Calculated properties

1. BeGa2S4 [I-4]: derived from a search for surface states (r2SCAN) share of the crystal's semilocal gap that the face keeps 72 %
2. Ti3SnO8 [Immm]: r2SCAN+U bulk modulus 227 GPa
3. V72CuGe23N24 [Fmm2]: r2SCAN volume 11.8 Å³/atom
4. Zn12TiGe5O24 [P1]: r2SCANh formation energy -1.87 eV/atom